DFT results

cubic Cr3Te4 [I-43m], (1 0 0)-oriented surface by r²SCAN → adsorption energy of whole CO2 in r2SCAN -0.15 eV
monoclinic Pd4B [Pm], (0 0 1)-oriented surface by r²SCAN → adsorption energy of whole CO2 in r2SCAN -0.20 eV
trigonal In2Te [P-3m1], (01-11)-oriented surface by r²SCAN → adsorption energy of whole CO2 in r2SCAN -0.12 eV
tetragonal SrLaPt6P2 [P4/nmm], (1 0 1)-oriented surface by r²SCAN → adsorption energy of whole CO2 in r2SCAN -0.87 eV